orthorhombic In$_3$As$_2$Sb [Cmc2$_1$, orthorhombic] by DFT-HSE06 (remark: doubtful: it includes the strain energy of another functional's geometry) → E$_f$ -0.29 eV atom⁻¹
IrSn4 [P4/nbm] by SCAN+rVV10 (remark: doubtful: it includes the strain energy of another functional's geometry) → E$_f$ -0.18 eV atom⁻¹
CaNbB4 [P6/mmm] by DFT-r2SCAN → E$_f$ -0.59 eV atom⁻¹
tetragonal ZrNbN [P4/nmm, tetragonal] by optB86b-vdW (remark: doubtful: it includes the strain energy of another functional's geometry) → E$_f$ -1.27 eV atom⁻¹
Pt2CoNi4Al7 [Pm] by SevenNet-l3i5 (machine-learned potential) (remark: doubtful: it relaxed to a cell whose proportions differ from the given one's by over 8%) → E$_f$ -0.75 eV atom⁻¹
trigonal Ti$_2$AgAl$_3$ [P3m1, trigonal] by rVV10 (remark: doubtful: it includes the strain energy of another functional's geometry) → E$_f$ -0.09 eV atom⁻¹
rhombohedral Nb$_3$W$_2$Mo$_2$ [R$\bar{3}$m, rhombohedral] by DFT-r2SCAN → E$_f$ -0.09 eV atom⁻¹
HfTi2SiO8 [Imm2] by TM (remark: doubtful: it includes the strain energy of another functional's geometry) → E$_f$ -3.09 eV atom⁻¹
monoclinic MoReS$_4$ [Pc, monoclinic] by optB88-vdW → E$_f$ -0.83 eV atom⁻¹
Fe6SiSn2 [P-62m] by WC → E$_f$ 0.00 eV atom⁻¹
monoclinic ScBiO$_4$ [P2/c, monoclinic] by DFT-r2SCAN → E$_f$ -2.14 eV atom⁻¹
La3RhNi2Sn3 [P-62m] by DFT-PBEsol → E$_f$ -0.74 eV atom⁻¹
orthorhombic GaAl$_2$B$_2$N$_5$ [Imm2, orthorhombic] by DFT-PBEsol → E$_f$ -1.00 eV atom⁻¹
tetragonal TaTi$_4$C$_5$ [I4/m, tetragonal] by DFT-PBEsol → E$_f$ -0.93 eV atom⁻¹
monoclinic ordered Sn$_{0.4}$Ge$_{0.6}$Se$_{0.8}$Te$_{0.2}$ [Cm, monoclinic] by DFT (LDA) (remark: doubtful: it includes the strain energy of another functional's geometry) → E$_f$ -0.26 eV atom⁻¹
tetragonal Fr$_2$MgF$_4$ [I4/mmm, tetragonal] by PET-MAD-S 1.6 (machine-learned potential) → E$_f$ -3.28 eV atom⁻¹
monoclinic ordered Hg$_{0.6}$Zn$_{0.4}$Se$_{0.4}$Te$_{0.6}$ [Cm, monoclinic] by DFT-PBEsol → E$_f$ -0.29 eV atom⁻¹
PdPtNi2Si4 [Pm] by DFT-HSE06 → E$_f$ -0.61 eV atom⁻¹
trigonal CsLiTeCl$_6$ [P312, trigonal] by DFT-PBEsol → E$_f$ -1.30 eV atom⁻¹
hexagonal Ru$_6$GaGe [P$\bar{6}$m2, hexagonal] by PET-OMAD-S (machine-learned potential) → E$_f$ 0.06 eV atom⁻¹
trigonal Co$_7$Pd$_2$Ni [P3m1, trigonal] by optPBE-vdW → E$_f$ 0.07 eV atom⁻¹
monoclinic ordered Sb$_2$Se$_{0.5}$S$_{0.5}$Te$_2$ [Pm, monoclinic] by HSE06+D3(BJ) → E$_f$ -0.16 eV atom⁻¹
orthorhombic CuNi$_2$In [Cmcm, orthorhombic] by DFT-PBEsol → E$_f$ -0.10 eV atom⁻¹
orthorhombic ordered CsAg$_2$Br$_{0.5}$Cl$_{2.5}$ [Amm2, orthorhombic] by SevenNet-l3i5 (machine-learned potential) → E$_f$ -1.00 eV atom⁻¹